transition-state theory on r²SCAN+rVV10 predicts that the reaction Hf(NMe2)4 → C8H23HfN4* + H* (by C-H scission; Hf(NMe2)4 = tetrakis(dimethylamido)hafnium) at a full inhibitor layer of 1,3-dimethylimidazol-2-ylidene (bound by IMe → C5H7N2* + ½ H2; 3.8 per nm²) on bare Ru(0001) (1.57 nm² cell, gas at 10 Pa) (remark: not checked against measurements; a higher saddle may lie on the way; a product has no bond to the surface, and might desorb; with estimated vibrations) has a log10 of the back-reaction rate constant in s⁻¹ at 250 °C of -3.9.

LDA gives anatase TiO₂ with 1 Ti replaced by Hf in a supercell of 8 formula units (pseudomorphic (001) layer, equibiaxial strain +2%, crystal symmetry P2) (remark: not checked against measurements) an energy of the strained cell relative to the stress-free cell of 25.8 meV per formula unit and an avg. in-plane stress (tensile +, compressive −) of 5.9 GPa.